Ba3ZnNb2O9 (barium zinc niobium oxide) (P-3m1), face: (0 0 1) by r2SCAN, with faces that a learned potential relaxed and DFT didn't → formation energy of a 5 nm nanoparticle from MLIP-relaxed slabs (no DFT relaxation) -2.889 eV atom⁻¹
Sc7Sb2Te2 (Imm2) by r2SCAN, with faces that a learned potential relaxed and DFT didn't → formation energy of a 5 nm nanoparticle from MLIP-relaxed slabs (no DFT relaxation) -0.721 eV atom⁻¹